Formula, System, Theory, Remark, Average B nearest-neighbor distance [angstrom], Displacement of the B atom from its ideal lattice site [angstrom], Mean bond distance between the atom to be replaced and its first neighbours in the perfect host crystal [angstrom]
diamond (Fd-3m structure) in which boron substitutes for 0.781% of the carbon atoms (1.4×10²¹ impurities per cubic centimeter), "periodic array of neutral dopants, at the undoped r2SCAN lattice, site symmetry -43m", DFT (r2SCAN), not checked against measurements, 1.579, 0.00, 1.541